| crystal | symmetry | case | method | remark | result |
|---|---|---|---|---|---|
| inward migration of P at the Si-terminated t-MoSi2(112) surface | - | 1.2 P/nm², most stable site at depth ≤ 2.15 Å → most stable site at 2.15–4.3 Å depth | rev-vdW-DF2 | not checked against measurements; a host atom moved far off its site; metastable, as a structure with a displaced host atom lies over 1 eV lower; the saddle leads to a state with a displaced host atom; not the effective barrier, as the route passes a lower minimum that would trap the atom | transition-state energy relative to the initial state, excluding zero-point energy 1.55 eV |
| amorphous ternary oxide containing indium and gallium in a mole ratio of 1 to 2 | - | O atom (of a hydroxyl; neighbours Ga at 1.96 Å (which has 5 O), In at 2.18 Å (6 O), In at 2.60 Å (4 O); H at 0.979 Å; 0.98 Å from the defect) at interstitial H (charge -1; as a hydroxyl; nearest metals Ga at 2.5 Å, In at 2.7 Å, Ga at 3.1 Å, In at 3.2 Å and Ga at 3.2 Å) | r2SCAN | not checked against measurements; a learned potential made the glass; the structure isn't a minimum in HSE06; metals trap two of the electrons, and in HSE06 such forms are almost never as stable as charge +1; includes a lasting rearrangement of the glass; without the cell's charged background, about 0.2 eV higher per unit of positive charge; with the core hole its sign may differ | O 1s binding energy shift without final-state effects, relative to the O average in the defect-free film 0.25 eV; O 1s binding energy shift in the initial-state approximation, relative to the same atom without the defect 0.48 eV |
| ZnO | P63mc | wurtzite structure, in compression along [10-10], other stresses relaxed | r2SCAN | - | compressive true stress σ_true at 12% compressive strain 10.6 GPa; compressive true stress σ_true at 14% compressive strain 11.2 GPa; compressive true stress σ_true at 16% compressive strain 11.0 GPa; compressive true stress σ_true at 18% compressive strain 9.11 GPa |
| gas-phase dissociative electron attachment e⁻ + Pd(NH2)(hfac) → Pd(NH2) + hfac⁻ | - | hfac: hexafluoroacetylacetonato | B2GP-PLYP-D3(BJ)//ωB97X-D3(BJ) | not checked against measurements | reaction threshold energy from thermochemistry at 0 K -0.72 eV |
| surface reaction CH3C(O)CC(CH3)O_ads → CH3CCC(CH3)O_ads + O_ads on CoSi2(110), Co/Si termination | - | - | harmonic transition-state theory on optB88-vdW//rev-vdW-DF2 | the same calculation in rev-vdW-DF2 missed its lab check on barriers | base-10 logarithm of the per-site reverse rate constant in s⁻¹ at 300 °C and unit coverages -2.2 |
| reaction SiH3N(CH3)2* → N(CH3)2* + SiH3* on Si-terminated TaSi2(10-12) precovered with 3.9 N(CH3)2 per nm² | - | in-plane cell area 1.53 nm² | optB88-vdW//rev-vdW-DF2 | the same calculation in rev-vdW-DF2 missed its lab check on clean surfaces' barriers; the barrier may be far too high, as the path may not begin at the reactant's lowest pose; the layer rearranges into a higher form than its reference, and a lower one may exist; a lower path, on which other bonds change too, may exist; it binds differently on the clean surface | ΔΔE_TS (covered − clean, each vs. gas phase) 1.97 eV |
| OH-terminated amorphous InGaZnO4 (6.9 OH nm⁻²) | - | band of the antisymmetric Mo-O stretch of O bonded to Mo (one mode per cell) at the reacting site before the step O-H* + O-MoO2Cl* → (O)2MoO2* + HCl (earlier: MoO2Cl2 binds at O-H and loses Cl as HCl), in-plane cell area of 1.2 nm² | PBEsol | not checked against measurements; one small patch, and a learned potential made the glass | IR band intensity per simulation cell (electric field along the surface normal) 23 km/mol |
| B3 AlAs | - | Ni-on-Al substitution, neutral charge state, spin moment 3 μ_B, defect density 1×10²⁰ cm⁻³ | r²SCAN + T-matrix and Boltzmann transport | this method missed its lab check; leaves out scattering by the defect's spin or reorientation | relative decrease in lattice thermal conductivity κ_L at 300 K 43 %; 300 K thermal resistivity rise due to defects 7.5 m K/kW |
| zinc-blende GeSi | F-43m | interstitial Pt, ordered model, neutral | PBEsol | from a small supercell, whose images affect the defect strongly; rough, as an atom is too loosely held to be harmonic | on-site spring constant k_min of platinum in the most compliant direction 1.7 eV/Å²; intermediate principal on-site spring constant k_mid of platinum 10.2 eV/Å²; on-site force constant of Pt along the stiffest direction 10.2 eV/Å² |
| TiN(100) (clean surface) | - | O atom (in C5O5W; bonded to C) of the adsorbed product of the step W(CO)6 → W(CO)5* + CO*, areal coverage of 0.86 per square nanometer | r²SCAN ΔSCF on r²SCAN+rVV10 geometries | its lab check passed, but had no case like this; the program warned about the relaxation's electronic state; the product may have lower forms; a charge-transfer final state, so the main line may lie higher | binding energy of the O 1s photoemission line (zero at the Fermi level, calibrated using one measured line) 532.70 eV |
| OH-terminated α-cristobalite SiO2(101) bearing 4.9 single Si–OH groups per square nanometer | - | surface O atom (bonded to H and Si, and to Y of the adsorbate; donating an H bond to O; 0.1 Å below the adsorbate-free surface's top heavy atom) beside the adsorbed product of the step O-H* + Y(MeCp)3 → O-Y(MeCp)2* + MeCpH, areal coverage of 0.61 per square nanometer | HSE06 ΔSCF on r²SCAN+rVV10 geometries | its lab check passed, but had no case like this; the product may have lower forms | O 1s core-level binding energy (CLBE, from the surface's pre-adsorption vacuum level, aligned to one measured peak) 539.07 eV; O 1s CLS relative to the substrate component 1.12 eV |
| supported Zn_4 cluster on bare RuAl(110) | - | lowest-energy structure found, unreacted with the surface | r²SCAN+rVV10 | this method missed its lab check; a larger cell may hold a lower, longer shape; the program warned about an electronic state; the slab's magnetism may be an artefact | energy per atom to break the cluster up completely into isolated adatoms on the surface 0.12 eV; energy required to detach a single atom from the cluster onto the bare surface as an isolated adatom -0.11 eV; energy per atom relative to the bulk metal -0.42 eV; E_b = (E_slab + n E_atom − E_cluster/slab)/n 2.11 eV; energy cost of dividing into two surface-bound clusters with 2 and 2 atoms -0.05 eV |
| reaction Hf(CH3)2(Cp)* → Hf(CH3)(Cp)* + CH3* on Hf/N-terminated HfN(100) | - | - | rev-vdW-DF2 | this method puts whole depositions too far uphill | surface reaction energy ΔE, each adsorbate in its own cell 0.25 eV |
| O vacancy with added F near the interface of monoclinic HfO2(001) on amorphous SiO2 | - | 0.5 Å from interface 2 in m-HfO2 | HISS | one site in one model; not checked against measurements | F binding energy at fixed charge state q = 0 (free-atom reference, positive = bound) 5.81 eV |
| monoclinic HfO2 | P21/c | complex formed by an Y-on-Hf substitution and a H interstitial, spin-polarized, total moment 0 μB at charge state 0 and 1 μB at charge state -1 | DD-r²SCAN | one charge is never the lowest (negative U); the host also self-traps holes; such values missed their lab check | PL FWHM (0 K, hole capture, initial charge -1) 0.55 eV |
| zinc-blende GaAs | F-43m | complex formed by an O-on-As substitution and a Zn-on-Ga substitution, charge 0, C3v symmetry, local vibrational mode: the highest of 2, 2-fold degenerate | RPBE at r²SCAN's lattice | - | harmonic mode frequency ω (64-site supercell, Brillouin zone sampled at one point) 381 cm-1 |
| freestanding Hf0.5Zr0.5O2 membrane with (101) faces and 8 cation layers, derived from the polar oIII polymorph (Pca2_1) | - | polar axis along c, alternating Hf/Zr layers, 3 OH⁻ added to the positive face and 3 H⁺ to the negative face per 1×2 cell (74 Å²) | r²SCAN on r²SCAN+rVV10 geometries | not checked against measurements; includes the effect of the field from its faces' net charge; the bare film is only metastable | ΔE_rxn per pair of charges added to the faces (clean-slab reference, H2O consumed, exothermic if negative) -2.456 eV |
| baddeleyite (ZrO2) | - | complex formed by a Ca-on-Zr substitution and a Ta-on-Zr substitution, charge 0, spin 1/2, about C1 symmetry, nucleus: O with 2 Zr at 2.01 Å and 1 Ca at 2.31 Å, 2.89 Å from the atom with the most spin | DD-PBE0 on HSE06 geometries | this charge is never the stable one | isotropic part of the ¹⁷O hyperfine tensor -3.12 MHz; ¹⁷O anisotropic hfi parameter (A∥ − a)/2 -4.38 MHz; electric quadrupole interaction constant eQV_zz/h of O-17 1.34 MHz; net spin within the atom's Voronoi cell 0.024 electrons |
| gaseous Pd(C9H5F5NO)2 (C9H5F5NO has SMILES [O-]C(=Cc1ccccn1)C(F)(F)C(F)(F)F) | - | from the crystal structure (P21/c, Z = 2, primitive cell) | rev-vdW-DF2 | - | lowest harmonic wavenumber 13 cm-1 |
| amorphous ternary oxide containing indium and zinc in a mole ratio of 2 to 1 | - | O atom (bonded to 3 In and 1 Zn; 2.71 Å from the defect) at interstitial H (charge +1; as a hydroxyl; nearest metals Zn at 2.4 Å, Zn at 2.5 Å, Zn at 2.5 Å, In at 2.8 Å and Zn at 2.9 Å) | HSE06 on r²SCAN geometries | such values missed their lab check; a learned potential made the glass | ¹⁷O QCC (C_Q) 3.07 MHz |
| amorphous oxide with a metal composition of In:Ga:Zn = 1:3:6 | - | Zn atom (neighbours O at 1.91, 1.96, 1.98 and 1.99 Å; nearest metal Zn at 2.71 Å; 2.54 Å from the defect) at interstitial H (charge +1; as a hydroxyl; nearest metals Zn at 2.5 Å, Zn at 2.5 Å, Zn at 2.6 Å, Ga at 3.1 Å and In at 3.6 Å) | r2SCAN | such values missed their lab check; a learned potential made the glass; includes a lasting rearrangement of the glass | nuclear quadrupole coupling constant C_Q of ⁶⁷Zn 32.1 MHz; asymmetry parameter η of the electric field gradient tensor 0.27 |
| Cu | Fm-3m | Co-S pair (Co on Cu's site and S on Cu's site), 108-site supercell, 3.59 Å apart, on lattice sites 3.57 Å apart, sharing 4 host neighbours | RPBE on rescaled r²SCAN geometries | the same calculation in r2SCAN missed its lab check on indium's pairs in Cu and Ag | binding energy (positive for attraction) -0.053 eV |
| wurtzite CdSe (P63mc) with In on 1.39% of the Cd sites (2.4×10²⁰ cm⁻³) | - | periodic array of neutral dopants, at the undoped r2SCAN+rVV10 lattice, no spin-orbit coupling | r2SCAN | the same calculation in HSE06 missed its lab check | rigid-band blue shift of the absorption edge of the undoped host at the same electron density 0.905 eV; optical effective mass of the undoped host in the rigid-band approximation at the same electron concentration 0.260 m_0; bare plasma frequency ω_p of the pristine host under rigid-band n-type doping to the same carrier density 1.14 eV |
| NiSi2 (nickel silicide) | Fm-3m | fluorite structure, uniaxial tension along [111], all other stress components relaxed | RPBE | the same calculation in r2SCAN missed its lab check; in r2SCAN an instability sets in before the peak | ideal tensile strength (first maximum of the true stress) 21.9 GPa |